DFT results

α-quartz SiO2 (P3221), Be substituting for Si, 1 in 9; DFT-r2SCAN; energy of substitution: 6.59 eV